InGaZnO4 (amorphous, low density, 5.24 g/cm³), O atom (neighbours Ga at 1.92 Å (which has 3 O), Zn at 1.93 Å (3 O), Zn at 1.94 Å (4 O), Zn at 2.08 Å (4 O); 2.83 Å from the defect) at an O vacancy (charge 0; the missing O was bonded to 2 Ga and 1 Zn; nearest metals Ga at 1.5 Å, Ga at 1.6 Å, Zn at 1.9 Å, Zn at 3.1 Å and Ga at 3.7 Å), 1 eV broadening, energy scale calibrated to ZnO's measured peak by r2SCAN with half a core hole (remark: not checked against measurements; a learned potential made the glass) → O K-edge absorption cross section at the 1st of 4 peaks 1.06 Mb, absolute height of the 2nd of 4 peaks in the oxygen K-edge absorption spectrum 1.04 Mb, O K-edge XAS peak height (absolute cross section, 3rd of 4 peaks) 0.81 Mb, O K-edge NEXAFS peak height (absolute cross section, 4th of 4 peaks) 0.52 Mb
heavily nitrogen-doped ZnSe (F-43m, 1.4×10²¹ dopant atoms/cm³ on 6.25% of the selenium sites), periodic array of neutral dopants, at the undoped r2SCAN lattice, no spin-orbit coupling by TASK on r2SCAN geometries (remark: not checked against measurements) → scattering potential of the dopant for valence band holes (product of cell volume and r.m.s. matrix element, wave vector change 0.78 Å⁻¹, 0.21 eV from the band edge) 2 eV Å³
W diffusion along the coincidence interface of Ru(0001) with Ta-terminated WC-type TaN(0001), matched at 16:13 surface cells, rotated by 13.9°, TaN strained by 2.2% and 2.2% by DFT-r2SCAN (remark: this method missed its lab check; an idealized interface) → energy of W in the substitutional position above its ground-state configuration there 0.00 eV
rhombohedral YOF [R-3m], Re on the Y site (ReY) by r2SCAN with HSE06 band edges (remark: spin-orbit coupling matters here, and is left out; less sure for a partly filled d or f shell; the host's gap may be too narrow) → E(3+/2+) - E_VBM 1.76 eV, E_CBM - E(3+/2+) 4.88 eV, E(2+/+) - E_VBM 3.67 eV, E_CBM - E(2+/+) 2.97 eV, E(+/-) - E_VBM 4.01 eV, E_CBM - E(+/-) 2.63 eV
Co(iPr-amd)2 adsorbed on Co/Si-terminated CoSi(100) precovered with 2.6 CH3 per nm², 1.56 nm² cell, iPr-amd: N,N'-diisopropylacetamidinate by optB88-vdW//rev-vdW-DF2 (remark: the same calculation in rev-vdW-DF2 missed its lab check on clean surfaces; a bond is so stretched that an adsorbate may be little more than its pieces) → adsorbate binding energy (negative = attractive) -3.55 eV
(100) face of germanium in the 2×1 reconstruction, with each dimer passivated by one OH and one H and OH confined to one side of the row, etch step (*Ge)2(*GeH)Ge(OH) + HBr(g) → (*Ge)2(*GeH)GeBr + H2O(g) (HBr replacing OH), at the Ge that starts bonded to O at 1.80, Ge at 2.44, Ge at 2.45 and Ge at 2.52 Å, whose 1.80 Å bond breaks, 1.28 nm² cell by transition-state theory on HSE06-D3(BJ)//r2SCAN+rVV10 with a CCSD(T) cluster correction (remark: r2SCAN+rVV10 missed its lab check on barriers; a higher saddle may lie on the way; a proton is already shared or passed in the adsorbed state; the saddle covers only a later part of the step) → log10 of the rate constant in s⁻¹ for passage from the adsorbed state through the TS at 25 °C 8.1, log10 of the rate constant in s⁻¹ for passage from the adsorbed state through the TS at 250 °C 10.2, log10 of the rate constant in s⁻¹ for passage from the adsorbed state through the TS at 600 °C 11.3
diffusion of the Ti self-interstitial along the Σ5 (210)[001] symmetric tilt grain boundary in rock-salt TiN by RPBE (remark: not checked against measurements) → defect formation energy at the boundary minus that of the same defect in bulk TiN -7.48 eV
hydroxylated (001) surface of anatase TiO2, bearing 4.7 terminal OH groups per square nanometre, reaction O-Ti(NMe2)3* + O3 → O-Ti(NMe2)2(NMeCH2-OOOH)* (oxidant's insertion; following O-H* + Ti(NMe2)4 → O-Ti(NMe2)3* + HNMe2; the grafted Ti is bonded to one O of the surface), 1.28 nm² cell by HSE06-D3(BJ)//r2SCAN+rVV10 (remark: not checked against measurements; the starting surface has a lower form) → reaction energy relative to the separated reactants -2.44 eV
HfO2/SiO2/Si0.75Ge0.25(001) (channel strained to Si), Si atom (bonded to 2 Si at 2.31 to 2.35 Å and 1 Ge at 2.40 Å; 2.4 Å from the defect's centre; 1.7 Å into the Si0.75Ge0.25 from the Si0.75Ge0.25/SiO2 interface at the channel's upper face) at a Si vacancy with added 3 H (charge -1; 3.2 Å into the Si0.75Ge0.25 from the Si0.75Ge0.25/SiO2 interface at the channel's upper face) in a stack by r2SCAN ΔSCF on HSE06 geometries (remark: atoms' shifts narrowly missed their lab check; one small model of the interface; the alloy is an ordered stand-in; the frozen core made Si's shifts 12% too large in test molecules) → Si 2p chemical shift relative to the same atom in the absence of the defect -1.35 eV
gas-phase reaction MoH2Cp2 + SiCl(OSiH3)3 → MoHCp2Cl + SiH(OSiH3)3, second reactant: a molecular model of a chloride; surface modeled: silica by PW6B95-D3(BJ)//ωB97X-D3(BJ) (remark: not checked against measurements) → enthalpy change of the reaction at 298 K 36.1 kJ mol⁻¹
CaTiO3 in the perovskite structure with 2 Bi and 2 Sc substituting for Ca and Ti, respectively, per 8 f.u., one quasi-random cell, stress-free, space group P1, pseudocubic axes a ≤ b ≤ c by DFT (LDA) (remark: not checked against measurements; the perovskite cell's tilts and polarity may come from its cation order) → avg. ∠M–X–M (X = anion linking MX₆ octahedra) 151.4 deg, maximum lattice angle deviation from 90° 1.3 deg
gas-phase ion-pair formation e⁻ + Pt(CO)3(SMe2) → Pt(CO)2(SMe2)⁻ + CO⁺ + e⁻ by r2SCAN-D4//ωB97X-D3(BJ) (remark: not checked against measurements) → 0 K thermochemical limit for the reaction 14.04 eV
wurtzite-phase Al0.67Sc0.33N (0001) layer between two grounded Ti-terminated TiN (111) contacts, 8 cation planes thick, ordered alloy with zigzag chains of the rarer cation, rock-salt TiN strained to fit the film, abrupt single-domain model, with 1/3 H added for each outermost cation at its top interface, polarized toward the top interface by r2SCAN+rVV10 (remark: the same calculation in HSE06 missed its lab check; the electrode is strained by up to 5.6%) → electron injection barrier at the electrode from which the polarization points away 0.71 eV, n-type Schottky barrier with polarisation pointing towards the interface 1.46 eV, Φ_p (P pointing away from the interface) 2.66 eV, Φ_p (P pointing toward the interface) 1.91 eV
intermediate of the gas-phase addition Nb((CH3)3CN)(N(CH3)2)3 + BCl3 → Nb(BCl2NC(CH3)3)(N(CH3)2)3Cl, singlet, with both the old and the new bonds by PBE0-D3(BJ)//ωB97X-D3(BJ) (remark: not checked against measurements) → enthalpy at 298 K with respect to the infinitely separated reactants -138.1 kJ mol⁻¹
amorphous In-Ga-Zn-O (In:Ga:Zn = 1:1:2), Zn atom (bonded to 4 O; 3.89 Å from the defect) at interstitial H (charge -1; as a hydroxyl; nearest metals Zn at 2.4 Å, In at 2.6 Å, In at 2.7 Å, Ga at 2.9 Å and Zn at 2.9 Å) by DFT-r2SCAN (remark: not checked against measurements; a learned potential made the glass; it may ionize in a larger cell; metals trap two of the electrons, and in HSE06 such forms are almost never as stable as charge +1; includes a lasting rearrangement of the glass; without the cell's charged background, about 0.2 eV higher per unit of positive charge; with the core hole its sign may differ) → initial-state ΔBE(Zn 1s) vs. the Zn mean in the defect-free film 0.05 eV, Zn 1s BE shift (initial state only, same atom, defective minus pristine) 0.05 eV
hexagonal CdS, Se on the S site (SeS), with the pure elements as reservoirs by DFT-HSE06 (remark: not checked against measurements) → energy of defect formation with the Fermi level at the gap centre 0.12 eV, favoured charge state with the Fermi energy at the middle of the band gap 0.00 e, E_f(q = 0, E_F = E_VBM) 0.12 eV